{"compound": "baddeleyite-type HfO2", "system": "H–N defect pair (H_i–N_i), ground-state configuration in each charge state", "method": "r2SCAN", "remark": "not checked against measurements", "minimum eigenvalue of the elastic dipole tensor P(q = +2), electron chemical potential at the VBM (positive for a defect that expands the host) [eV]": 4.5, "intermediate principal value of the elastic dipole tensor (positive = expansive) for charge state +2, Fermi level at the VBM [eV]": 6.6, "elastic dipole tensor, max. principal value (q = +2, EF at VBM, > 0 for expansion) [eV]": 12.4}
{"compound": "4H-SiC", "space_group": "P63mc", "system": "interstitial Au, in the lowest form on its migration path", "method": "PBEsol", "remark": "a rival form or path lies close; not checked against measurements", "minimum eigenvalue of the elastic dipole tensor P(q = +1), electron chemical potential at the VBM (positive for a defect that expands the host) [eV]": 20.6, "intermediate principal value of the elastic dipole tensor (positive = expansive) for charge state +1, Fermi level at the VBM [eV]": 27.6, "elastic dipole tensor, max. principal value (q = +1, EF at VBM, > 0 for expansion) [eV]": 38.6}
{"compound": "wurtzite GaN", "space_group": "P63mc", "system": "Ti incorporated on the Ga sublattice, ground-state configuration in each charge state", "method": "HSEsol", "remark": "not checked against measurements", "minimum principal component of the elastic dipole tensor for q = 0 (positive = expansive) [eV]": 2.5, "second-largest principal component of the elastic dipole tensor for charge state 0 (positive if the defect expands the lattice) [eV]": 4.4, "maximum eigenvalue of the elastic dipole tensor Pij for q = 0 (positive = expansive) [eV]": 6.3}
{"compound": "wurtzite AlN", "space_group": "P63mc", "system": "Ir on Al's site, in its lowest form at each charge", "method": "r2SCAN", "remark": "not checked against measurements", "minimum eigenvalue of the elastic dipole tensor P(q = +2), electron chemical potential at the VBM (positive for a defect that expands the host) [eV]": 1.9, "intermediate principal value of the elastic dipole tensor (positive = expansive) for charge state +2, Fermi level at the VBM [eV]": 1.9, "elastic dipole tensor, max. principal value (q = +2, EF at VBM, > 0 for expansion) [eV]": 14.3}
{"compound": "beta-Si3N4", "system": "Ir incorporated on the Si sublattice, ground-state configuration in each charge state", "method": "HSE06", "remark": "the supercell may bias an open shell's anisotropy; not checked against measurements", "minimum principal component of the elastic dipole tensor for q = 0 (positive = expansive) [eV]": -0.2, "second-largest principal component of the elastic dipole tensor for charge state 0 (positive if the defect expands the lattice) [eV]": 10.4, "maximum eigenvalue of the elastic dipole tensor Pij for q = 0 (positive = expansive) [eV]": 19.1}
{"compound": "monoclinic Ga2O3", "system": "Mg–H defect pair (Mg_Ga–H_i), ground-state configuration in each charge state", "method": "r2SCAN", "remark": "not checked against measurements", "minimum principal component of the elastic dipole tensor for q = 0 (positive = expansive) [eV]": 1.1, "second-largest principal component of the elastic dipole tensor for charge state 0 (positive if the defect expands the lattice) [eV]": 5.1, "maximum eigenvalue of the elastic dipole tensor Pij for q = 0 (positive = expansive) [eV]": 7.6}
{"compound": "diamond cubic Si", "space_group": "Fd-3m", "system": "Al on Si's site next to N on Si's site, in its lowest form at each charge", "method": "HSE06", "minimum principal component of the elastic dipole tensor for q = 0 (positive = expansive) [eV]": -14.2, "second-largest principal component of the elastic dipole tensor for charge state 0 (positive if the defect expands the lattice) [eV]": -14.2, "maximum eigenvalue of the elastic dipole tensor Pij for q = 0 (positive = expansive) [eV]": -13.0}
{"compound": "alpha-quartz SiO2", "space_group": "P3221", "system": "As on O's site, in its lowest form at each charge", "method": "HSE06", "remark": "not checked against measurements", "minimum eigenvalue of the elastic dipole tensor P(q = -1), electron chemical potential at the VBM (positive for a defect that expands the host) [eV]": 1.6, "intermediate principal value of the elastic dipole tensor (positive = expansive) for charge state -1, Fermi level at the VBM [eV]": 6.6, "elastic dipole tensor, max. principal value (q = -1, EF at VBM, > 0 for expansion) [eV]": 13.9}
{"compound": "InGaZnO4", "space_group": "P2/m", "system": "Ga on Zn's site next to Zn on Ga's site, with its cations ordered, in its lowest form at each charge", "method": "HSE06", "remark": "not checked against measurements", "minimum principal component of the elastic dipole tensor for q = 0 (positive = expansive) [eV]": -1.4, "second-largest principal component of the elastic dipole tensor for charge state 0 (positive if the defect expands the lattice) [eV]": 0.9, "maximum eigenvalue of the elastic dipole tensor Pij for q = 0 (positive = expansive) [eV]": 1.5}